Calculated properties

Task: estimate the an optimally tuned hybrid (PBE-based) result for Lu3CuSiS7 in P63.
Answer: tuned short-range Hartree–Fock exchange fraction 29.6 % and quadratic spread of the Wannier function used to tune the functional 2.64 Å²

Q: What does an optimally tuned hybrid (PBE-based) give for AgZn2InS4 (silver zinc indium sulfide) in I-4?
A: The tuned short-range Hartree–Fock exchange fraction is 28.5 % and the quadratic spread of the Wannier function used to tune the functional is 2.09 Å².

Task: estimate the an optimally tuned hybrid (PBE-based) result for Mg5InRhSn11O30 in Cm.
Answer: tuned short-range Hartree–Fock exchange fraction 21.2 % and quadratic spread of the Wannier function used to tune the functional 3.23 Å²

Task: estimate the an optimally tuned hybrid (PBE-based) result for RbAgIn2O4 (rubidium silver indium oxide) in P-3m1.
Answer: tuned short-range Hartree–Fock exchange fraction 22.5 % and quadratic spread of the Wannier function used to tune the functional 1.53 Å²

Q: What does an optimally tuned hybrid (PBE-based) give for Sr5(AsO4)3F in P63/m?
A: The tuned short-range Hartree–Fock exchange fraction is 30.9 % and the quadratic spread of the Wannier function used to tune the functional is 1.91 Å².

Task: estimate the an optimally tuned hybrid (PBE-based) result for K2In(HF2)S2 in C2221.
Answer: tuned short-range Hartree–Fock exchange fraction 29.0 % and quadratic spread of the Wannier function used to tune the functional 2.02 Å²

Q: What does an optimally tuned hybrid (PBE-based) give for Li2MgHfO4 (lithium magnesium hafnium oxide) in P2/c?
A: The tuned short-range Hartree–Fock exchange fraction is 30.9 % and the quadratic spread of the Wannier function used to tune the functional is 0.97 Å².

Task: estimate the an optimally tuned hybrid (PBE-based) result for (C3AsN3BrF7)(C3AsN3F8)3 in P1.
Answer: tuned short-range Hartree–Fock exchange fraction 50.3 % and quadratic spread of the Wannier function used to tune the functional 1.61 Å²